Simulation summary

## C<sub>2</sub>Si in P3m1, Ga<sub>C</sub> center (site 4 of 4), 25% Ga-doped
LDA results
calculated E<sub>gap</sub> (HOMO-LUMO): 0.000 eV

## Sn<sub>2</sub>S<sub>3</sub>Se in Ima2, As<sub>Se</sub> center, 1 out of 4
GGA-PBEsol results
calculated E<sub>gap</sub> (HOMO-LUMO): 0.000 eV

## KMgAs in Pmmn, v<sub>K</sub><sup>×</sup> center, biaxially strained by -3% in the (100) plane (ordered-cell indices), supercell of 24 atoms
PBE0 results
calculated E<sub>gap</sub> (HOMO-LUMO): 0.000 eV

## HfTe3, sheet
GGA-PBEsol results
calculated E<sub>gap</sub> (HOMO-LUMO): 0.000 eV

## CdHgTe2 in P-4m2, Se substituting for Te, 1 in 16
rev-vdW-DF2 results
calculated E<sub>gap</sub> (HOMO-LUMO): 0.000 eV

## TlAlF<sub>4</sub> in I4/mcm, v<sub>Tl</sub><sup>×</sup> center, supercell size: 24 atoms
HSEsol results
remark: doubtful: a missing or small moment may come from starting with too little spin, or none
calculated E<sub>gap</sub> (HOMO-LUMO): 0.000 eV
total magnetic moment per cell: 0.000 Bohr magnetons
largest single-site spin moment (m<sub>max</sub>): 0.000 Bohr magnetons

## SnGe in P6<sub>3</sub>mc, P<sub>Ge</sub> center, 25% P-doped
vdW-DF-cx results
calculated E<sub>gap</sub> (HOMO-LUMO): 0.000 eV

## SrGe2 in P-3m1, neutral N interstitial, 27-atom cell
GGA-PBE results
calculated E<sub>gap</sub> (HOMO-LUMO): 0.000 eV

## CuCrS<sub>2</sub> in R3m
GGA-PBEsol results
calculated E<sub>gap</sub> (HOMO-LUMO): 0.118 eV

## Al<sub>4</sub>P<sub>3</sub>As in P-4m2, v<sub>P</sub><sup>×</sup> center (site 2 of 2), biaxially strained by +1.5% in the (001) plane, cell of 32 atoms
HSE03 results
calculated E<sub>gap</sub> (HOMO-LUMO): 0.000 eV
largest single-site spin moment (m<sub>max</sub>): 0.051 Bohr magnetons

## tetragonal SiS<sub>2</sub> in I-42d, As<sub>S</sub> center, 6.25% As-doped
LDA results
remark: doubtful
calculated E<sub>gap</sub> (HOMO-LUMO): 0.652 eV

## BiSbSeTe<sub>2</sub> in R3m, As<sub>Se</sub> center, 1 out of 7
PBE+D3 results
calculated E<sub>gap</sub> (HOMO-LUMO): 0.000 eV

## SnGeSi in Pm
PBE+rVV10L results
calculated E<sub>gap</sub> (HOMO-LUMO): 0.000 eV

## In<sub>5</sub>P<sub>2</sub>AsSb<sub>2</sub> in Cm
r²SCAN results
calculated E<sub>gap</sub> (HOMO-LUMO): 0.000 eV

## Mg3FeF8 in Cmmm, neutral F vacancy (site 3 of 3), 24-atom cell
HSE06 results
calculated E<sub>gap</sub> (HOMO-LUMO): 1.661 eV
total magnetic moment per cell: 7 Bohr magnetons
largest single-site spin moment (m<sub>max</sub>): 3.745 Bohr magnetons

## MnO<sub>2</sub> in P4<sub>2</sub>nm, v<sub>Mn</sub><sup>×</sup> center, supercell size: 36 atoms
GGA-PBE results
calculated E<sub>gap</sub> (HOMO-LUMO): 0.000 eV